KInSe2 (space group C2/c) was studied in r2SCAN+rVV10, where its effective mass of electrons normal to the (100) plane equals 0.23 m₀, its effective electron mass in the b direction equals 0.23 m₀ and its electron m* (∥ c) equals 0.32 m₀.

Within DFT (r2SCAN), Na2CeAg2S4 (space group No. 12) is found to have an effective electron mass in the b direction of 12 m₀.

Within DFT (r2SCAN), NaFeNbS3 (space group P21/m) is found to have an effective electron mass in the b direction of 0.30 m₀, an effective mass of electrons normal to the (100) plane of 2.4 m₀ and an electron m* (∥ c) of 11 m₀.

Within r2SCAN+U+rVV10, KNiRuBr6 (space group No. 149) is found to have an effective mass of electrons in the (001) plane of 18 m₀.

CuGa2Se3Br (space group Cm) was studied in r2SCAN+rVV10, where its effective electron mass in the b direction equals 0.16 m₀, its me* (15° from [001]) equals 0.23 m₀ and its effective electron mass at 15° to the a* axis equals 0.27 m₀.

Within DFT (r2SCAN), ZnV2O6 (space group P-1) is found to have a me* (6° from [001]) of 1.8 m₀, an effective electron mass at 6° to the a* axis of 3.9 m₀ and a conduction-band effective mass 6° off the ac-plane normal of 20 m₀.

Within r2SCAN+rVV10, RbIn2TaBr8 (space group No. 10) is found to have an electron effective mass me* at 10° from the (001) normal of 0.73 m₀, an electron effective mass at 10° from the a axis of 2.4 m₀ and an effective electron mass in the b direction of 4.7 m₀.

Within r2SCAN+rVV10, HfSe4Br2Cl4 (space group P-1) is found to have a conduction-band effective mass 4° off the ac-plane normal of 4.1 m₀, a me* (7° from [001]) of 6.5 m₀ and an electron effective mass at 12° from the a axis of 11 m₀.

Within r2SCAN+rVV10, GaSnCl3 (space group No. 148) is found to have an effective mass of electrons in the (001) plane of 1.1 m₀ and an electron m* (∥ c) of 0.67 m₀.

C7H8O9PbS (space group No. 2) was studied in r2SCAN+rVV10, where its conduction-band effective mass at 22° to the b direction equals 5.2 m₀, its me* at 21° from [11−1] equals 5.7 m₀ and its me* at 7° from [1−11] equals 8.5 m₀.

Within DFT (r2SCAN), SrSc2O4 (space group No. 63) is found to have a me* along a of 0.51 m₀, an effective electron mass in the b direction of 0.85 m₀ and an electron m* (∥ c) of 1.6 m₀.

MgNiMn3O8 (space group No. 166) was studied in r2SCAN+U, where its effective mass of electrons in the (001) plane equals 1.4 m₀ and its electron m* (∥ c) equals 1.8 m₀.

Within DFT (r2SCAN), orthorhombic AgGaS2 is found to have an electron m* (∥ c) of 0.17 m₀, a me* along a of 0.20 m₀ and an effective electron mass in the b direction of 0.21 m₀.

Within r2SCAN+rVV10, Tl2Y2ZrSe6 (space group No. 12) is found to have an effective electron mass in the b direction of 0.39 m₀, an effective electron mass at 19° to the a* axis of 1.3 m₀ and a me* (19° from [001]) of 2.9 m₀.

SrAg2GeSe2S2 (space group No. 5) was studied in DFT (r2SCAN), where its me* (3° from [001]) equals 0.18 m₀, its effective electron mass in the b direction equals 0.27 m₀ and its effective electron mass at 3° to the a* axis equals 0.42 m₀.

Bi2S2ICl (space group No. 25) was studied in r2SCAN+rVV10, where its effective electron mass in the b direction equals 0.097 m₀, its me* along a equals 0.96 m₀ and its electron m* (∥ c) equals 1.8 m₀.

BaLa2(Te3O8)(TeO3)2 (space group No. 15) was studied in DFT (r2SCAN), where its effective electron mass in the b direction equals 1.9 m₀, its electron effective mass me* at 6° from the (001) normal equals 7.4 m₀ and its electron effective mass at 6° from the a axis equals 17 m₀.

Within DFT (r2SCAN), TlPTeO5 (space group No. 2) is found to have an effective electron mass at 16° to the a* axis of 0.72 m₀, a me* (17° from [001]) of 1.1 m₀ and a me* at 27° from [011] of 1.7 m₀.

Within r2SCAN+rVV10, K2Ba2O3 (space group No. 12) is found to have a me* at 26° from [101] of 0.37 m₀, an effective electron mass in the b direction of 0.77 m₀ and a me* at 10° from [10−1] of 0.80 m₀.

SnReO4Cl (space group Pmn21) was studied in r2SCAN+rVV10, where its effective electron mass in the b direction equals 2.7 m₀, its electron m* (∥ c) equals 3.6 m₀ and its me* along a equals 4.1 m₀.

Ba3Nb6Si4O26 (space group No. 189) was studied in DFT (r2SCAN), where its effective mass of electrons in the (001) plane equals 24 m₀ and its electron m* (∥ c) equals 0.42 m₀.

NpO(AsO4) (space group No. 15) was studied in DFT (r2SCAN), where its electron m* (∥ c) equals 2.1 m₀ and its effective mass of electrons normal to the (100) plane equals 7.8 m₀.

Within DFT (r2SCAN), RbAgBiF5 (space group No. 15) is found to have an effective electron mass in the b direction of 0.87 m₀, an electron effective mass me* at 11° from the (001) normal of 0.92 m₀ and an electron effective mass at 11° from the a axis of 1.3 m₀.

Ca2SiO4 (space group P21/m) was studied in DFT (r2SCAN), where its effective electron mass in the b direction equals 0.46 m₀, its me* (7° from [001]) equals 0.61 m₀ and its effective electron mass at 7° to the a* axis equals 0.72 m₀.

Within DFT (r2SCAN), CaZnSiO4 (space group No. 63) is found to have an electron m* (∥ c) of 0.32 m₀, an effective electron mass in the b direction of 0.45 m₀ and a me* along a of 0.51 m₀.

Within r2SCAN+U, xanthiosite (Ni3(AsO4)2) (space group P21/c) is found to have an electron effective mass me* at 16° from the (001) normal of 0.42 m₀ and a conduction-band effective mass normal to that direction of 0.40 m₀.

Within r2SCAN+U, NiCrO3 (space group No. 2) is found to have a me* (13° from [001]) of 2.5 m₀, a conduction-band effective mass 10° off the ac-plane normal of 10 m₀ and a me* at 28° from [101] of 14 m₀.

Within r2SCAN+rVV10, Ra3PoSe2 (space group P-3m1) is found to have an effective mass of electrons in the (001) plane of 0.42 m₀ and an electron m* (∥ c) of 0.44 m₀.

Li3CeBi2Se6 (space group No. 12) was studied in DFT (r2SCAN), where its electron effective mass at 2° from the a axis equals 1.3 m₀, its effective electron mass in the b direction equals 1.9 m₀ and its electron effective mass me* at 2° from the (001) normal equals 2.4 m₀.

Within DFT (r2SCAN), Na2LiAlAs2 (space group No. 64) is found to have an electron m* (∥ c) of 0.29 m₀, a me* along a of 0.38 m₀ and an effective electron mass in the b direction of 1.1 m₀.

Within DFT (r2SCAN), Cs2UO2F4 (space group C2/m) is found to have an electron m* (∥ c) of 48 m₀.

Within r2SCAN+rVV10, Rb4DyHo3Se8 (space group R-3m) is found to have an effective mass of electrons in the (001) plane of 0.46 m₀ and an electron m* (∥ c) of 0.68 m₀.